First-principles data

According to r2SCAN+rVV10, C₁₆H₁₄CaO₈ in C2/c has a shear modulus of 6.7 GPa, a Young's modulus of 17.5 GPa, a Poisson ratio of 0.31, a density of 1.58 g/cm³, a hydrostatic bulk modulus of 13.4 GPa and a universal anisotropy index of 3.0.
According to r²SCAN, K2Y4Cu4Se9 in C2/m has a mean electron effective mass of 0.67 electron masses.
At the r²SCAN level, AgAuZn₆ in R3̄ shows a formation energy of -0.07 eV per atom.
According to r2SCAN+rVV10, KTlAgCl₄ in Cmcm has a reflectance (450 nm) of 6 %, a reflectance (550 nm) of 3 %, a reflectance (633 nm) of 9 % and a reflectance (650 nm) of 8 %.